DFT results

* cubic Cs3AlF6, [111] axis strained uniaxially by +2%: r2SCAN lowest ω_opt(Γ) (< 0 if imaginary) -34.51 1/cm, orientationally averaged electronic relative permittivity ε_r,∞ 2.205, direction-averaged n(0) 1.485, birefringence n_∥ − n_⊥ relative to the optic axis -0.003